Sr6SnO8 (strontium tin oxide) in Fm-3m, Sr-site vacancy / r2SCAN with HSE06 band edges / full width at half maximum of the emission band at 300 K for electron capture at charge -1: 0.61 eV
Ca2Hf7O16 (calcium hafnium oxide) in R-3, Al dopant on a Hf site, site 18f at 0.0 0.37 0.89 / r2SCAN with HSE06 band edges / full width at half maximum of the emission band at 300 K for electron capture at charge 0: 0.72 eV